First-principles data

ScTc2 (Fd-3m) by r2SCAN meta-GGA → mean energy of a set of vacancies 2.59 eV